{"formula": "orthorhombic ScTi2", "sg": "Cmcm", "case": "(1 0 0) face, Sc-terminated, with Ti beneath and, on the other side, Ti-terminated, with Ti beneath", "xc": "r2SCAN meta-GGA", "average surface energy [J/m2]": 1.53, "half the trace of the mean surface stress tensor (tensile positive) [N/m]": 2.2}